First-principles data

At the SevenNet-0 (machine-learned potential) level, the (100) TiSiO4 surface [Cmmm] (9.4 Å thick film) shows a surface energy of 0.72 J m⁻².
At the GGA-PBE level, the (11-20) TaNbCP surface [P-6m2] (4.0 Å thick film) (remark: doubtful: the cells may differ in a second way, such as a distortion that only some of them made, so their differences needn't come from the stated change) shows a surface energy of 0.60 J m⁻².
At the MACE-MPA-0 (machine-learned potential) level, the (110) surface of B2 FeRh [Pm-3m] (4.3 Å film) shows a surface energy of 1.77 J m⁻².
According to LDA, the (11-20) ordered NiP0.5As0.5 surface [P-6m2] (8.7 Å thick film) has a surface energy of 1.38 J m⁻².
At the r²SCAN level, the (100) surface of Ga4AlPAs4 [Imm2] (8.0 Å film) shows a surface energy of 0.78 J m⁻².
At the LDA level, the (110) RuNiCu3 surface [I4mm] (3.6 Å thick film) (remark: doubtful: it includes the strain energy of another functional's geometry) shows a surface energy of 2.68 J m⁻².
At the PET-MAD-S 1.6+D3(BJ) (machine-learned potential) level, the (11-20) ordered Ga0.25Al0.75Sb surface [R3m] (8.8 Å thick film) shows a surface energy of 0.76 J m⁻².
According to SevenNet-0 (machine-learned potential), the (110) zinc-blende FeN surface [F-43m] (8.9 Å thick film) has a surface energy of 1.08 J m⁻².
According to GGA-PBE, the (11-20) surface of CuGaPCl [R3m] (3.9 Å film) has a surface energy of 0.31 J m⁻².
At the PET-OMat-S (machine-learned potential) level, the (11-20) PbGeCSi surface [R3m] (3.9 Å thick film) shows a surface energy of 0.75 J m⁻².
According to TPSS, the (001) TiGeO4 surface [P21/c] (9.8 Å thick film) (remark: doubtful: it includes the strain energy of another functional's geometry) has a surface energy of 1.09 J m⁻².
At the rev-vdW-DF2 level, the (010) YIn2N3 surface [Immm] (9.6 Å thick film) shows a surface energy of 1.05 J m⁻².
At the rev-vdW-DF2 level, the (100) ordered Zr0.5Ti0.5Si surface [Pmn21] (7.4 Å thick film) (remark: doubtful: it includes the strain energy of another functional's geometry) shows a surface energy of 2.09 J m⁻².
At the PBE+D3(BJ) level, the (010) Ge2N2O surface [Cmc21] (11.7 Å thick film) (remark: doubtful: it includes the strain energy of another functional's geometry) shows a surface energy of 1.65 J m⁻².
At the LDA (VWN) level, the (001) rock-salt ZnO surface [Fm-3m] (8.5 Å thick film) (remark: doubtful: it includes the strain energy of another functional's geometry) shows a surface energy of 1.00 J m⁻².
According to vdW-DF-C09, the (11-20) TiSiC2 surface [P3m1] (6.4 Å thick film) (remark: doubtful: it includes the strain energy of another functional's geometry) has a surface energy of 2.46 J m⁻².
According to GGA-PBEsol, the (110) RuPt4 surface [I4/mmm] (3.9 Å thick film) (remark: doubtful: it includes the strain energy of another functional's geometry) has a surface energy of 2.44 J m⁻².
According to MACE-MPA-0 (machine-learned potential), the (11-20) CaEu surface [P-6m2] (9.7 Å thick film) has a surface energy of 0.43 J m⁻².
At the PET-OMAD-S (machine-learned potential) level, the (010) CsI3 surface [Pnma] (13.6 Å thick film) shows a surface energy of 0.05 J m⁻².
According to SevenNet-0 (machine-learned potential), the (010) surface of PtNiGe2 [P21/m] (7.2 Å film) has a surface energy of 0.90 J m⁻².
At the PBE+D3 level, the (0001) InGaO3 surface [R-3] (14.1 Å thick film) (remark: doubtful: it includes the strain energy of another functional's geometry) shows a surface energy of 1.36 J m⁻².
At the LDA level, the (101) beta-Hg surface (12.5 Å thick film) (remark: doubtful: it includes the strain energy of another functional's geometry) shows a surface energy of 0.43 J m⁻².
According to PET-OMat-S (machine-learned potential), the (100) surface of HfCoNiSi2 [I-4m2] (7.5 Å film) has a surface energy of 2.18 J m⁻².
At the GGA-PBEsol level, the (100) TiCd surface [P4/nmm] (10.0 Å thick film) shows a surface energy of 1.54 J m⁻².
According to GGA-PBEsol, the (101) RuSn2 surface [I4/mcm] (6.4 Å thick film) has a surface energy of 1.12 J m⁻².
At the PET-OMAD-S (machine-learned potential) level, the (010) Zn6SSe5 surface [Cm] (6.0 Å thick film) shows a surface energy of 0.43 J m⁻².
At the r²SCAN level, the (10-10) surface of wurtzite BP [P63mc] (11.0 Å film) (remark: doubtful: it includes the strain energy of another functional's geometry) shows a surface energy of 1.60 J m⁻².
According to PW91, the (110) ordered GaP0.5As0.5 surface [Pmc21] (3.4 Å thick film) (remark: doubtful: it includes the strain energy of another functional's geometry) has a surface energy of 0.44 J m⁻².
At the LDA level, the (110) surface of zinc-blende GaAs [F-43m] (4.1 Å film) shows a surface energy of 0.66 J m⁻². In experiments on the (110) surface of GaAs (F-43m), the surface energy is 0.73 J/m² (single crystal, (110) face, indentation bend fracture).
At the GGA-PBE level, the (110) BeZnO2 surface [I-42d] (9.1 Å thick film) shows a surface energy of 1.03 J m⁻².
According to rev-vdW-DF2, the (001) surface of MnP-type PdGe [Pnma] (12.7 Å film) (remark: doubtful: it includes the strain energy of another functional's geometry) has a surface energy of 1.43 J m⁻².
At the LDA level, the (111) bcc Mo surface (4.6 Å thick film) (remark: doubtful: it includes the strain energy of another functional's geometry) shows a surface energy of 3.50 J m⁻². In experiments on Mo (Im-3m), the mean surface energy is 1.96 J/m² (solid-vapor, at the melting point).